PBE+D3(BJ) gives a sheet of Sb2STe2 [R3m] (1 layer) (remark: doubtful) an ionization potential of 5.7 eV.